{"compound": "Si6CGe5", "space_group": "P1", "system": "neutral Si vacancy (site 2 of 3), 36-atom cell", "method": "HSE", "calculated widest gap near the Fermi level [eV]": 0.228, "calculated gap between filled and empty levels [eV]": 0.000}
{"compound": "CsLi2Sb", "space_group": "Pmmn", "system": "neutral Sb vacancy, 32-atom cell", "method": "LDA", "calculated widest gap near the Fermi level [eV]": 0.515, "calculated gap between filled and empty levels [eV]": 0.000}